{"formula": "Ir₃Ni₂Pt₂RuSi₈", "sg": "Cm", "xc": "DFT-r2SCAN", "average distance between Ir and its 6 nearest neighbours [Å]": 2.485, "average distance between Ru and its 6 nearest neighbours [Å]": 2.460}